First-principles data

hybrid DFT (HSE06) predicts that interstitial C near the interface of SiO2 on 4H-SiC(1-100) (5.1 Å into the amorphous SiO2 from interface 2, bonded to 1 O + 1 Si at charge +2, bonded to 1 O + 2 Si at charge -2) (remark: one site in one model; includes a wider rearrangement of the stack; the defect moves or rebonds away from this site; not converged with the cell's size; this method missed its lab check) has an effective correlation energy U (charge +1) of -0.07 eV. HISS predicts that boron interstitial close to the amorphous Al$_{2}$O$_{3}$/amorphous InGaZn$_{4}$O$_{7}$ interface (1.2 Å from interface 1 in a-InGaZn$_{4}$O$_{7}$, bonded to 3 O for q = +3 and to 3 O for q = +1) (remark: one site in one model; includes a wider rearrangement of the stack; not converged with the cell's size; its depth differs with its charge; the same calculation in HSE06 missed its lab check) has an effective correlation energy U (charge +2) of -3.40 eV.